DFT results

| Compound | Symmetry | Theory | Bulk modulus K [GPa] |
|---|---|---|---|
| GeSiB5 | C2/m, No. 12 | r²SCAN+rVV10 | 163 |